DFT results

At the hybrid DFT (HSE06) level, Ni at the Ge position in rutile GeO₂ in P4₂/mnm (substitution level 1/16) shows a computed energy gap between occupied and unoccupied states of 2.357 eV.